{"compound": "MgCd₄Se₅", "space_group": "#82", "method": "r2SCAN+rVV10 and r2SCAN", "remark": "signs depend on the cell's orientation", "piezo coefficient d14 [pC/N]": 8.2, "piezo coefficient d15 [pC/N]": 6.0, "piezo coefficient d31 [pC/N]": 3.0, "piezo coefficient d36 [pC/N]": 8.3}
{"compound": "MgMnVF₆", "space_group": "#102", "method": "r2SCAN+U and HSE06", "remark": "signs depend on the cell's orientation", "piezo coefficient d15 [pC/N]": 0.5, "piezo coefficient d31 [pC/N]": 0.5, "piezo coefficient d33 [pC/N]": -0.8}
{"compound": "CoMnP₂O₇", "space_group": "#1", "method": "r2SCAN+U and HSE06", "remark": "signs depend on the cell's orientation", "piezo coefficient d11 [pC/N]": 1.0, "piezo coefficient d12 [pC/N]": -6.5, "piezo coefficient d13 [pC/N]": 7.0, "piezo coefficient d14 [pC/N]": -2.3, "piezo coefficient d15 [pC/N]": -2.3, "piezo coefficient d16 [pC/N]": -3.4}
{"compound": "Y₆ZnSi₂S₁₄", "space_group": "#143", "method": "r2SCAN meta-GGA", "remark": "signs depend on the cell's orientation", "piezo coefficient d11 [pC/N]": -0.4, "piezo coefficient d14 [pC/N]": 1.1, "piezo coefficient d15 [pC/N]": 4.9, "piezo coefficient d22 [pC/N]": 0.0, "piezo coefficient d31 [pC/N]": 25.4, "piezo coefficient d33 [pC/N]": -65.1}
{"compound": "Ca2CdAs2", "space_group": "Cmc21", "method": "r2SCAN+rVV10 and r2SCAN", "remark": "signs depend on the cell's orientation", "piezo coefficient d15 [pC/N]": 1.4, "piezo coefficient d24 [pC/N]": -7.1, "piezo coefficient d31 [pC/N]": -0.7, "piezo coefficient d32 [pC/N]": -15.7, "piezo coefficient d33 [pC/N]": 26.7}
{"compound": "Y₄Zr₃O₁₂", "space_group": "#1", "method": "r2SCAN meta-GGA", "remark": "signs depend on the cell's orientation", "piezo coefficient d31 [pC/N]": 1.5, "piezo coefficient d32 [pC/N]": -4.2, "piezo coefficient d33 [pC/N]": 0.7, "piezo coefficient d34 [pC/N]": 2.2, "piezo coefficient d35 [pC/N]": 2.1, "piezo coefficient d36 [pC/N]": 2.4}
{"compound": "Zn₃WN₄", "space_group": "#121", "method": "r2SCAN meta-GGA", "remark": "signs depend on the cell's orientation", "piezo coefficient d14 [pC/N]": -3.5, "piezo coefficient d36 [pC/N]": -4.2}
{"compound": "InSbS", "space_group": "#8", "method": "r2SCAN+rVV10 and r2SCAN", "remark": "signs depend on the cell's orientation", "piezo coefficient d11 [pC/N]": -2.6, "piezo coefficient d12 [pC/N]": 1.8, "piezo coefficient d13 [pC/N]": 1.3, "piezo coefficient d15 [pC/N]": -9.1, "piezo coefficient d24 [pC/N]": -24.8, "piezo coefficient d26 [pC/N]": 1.6}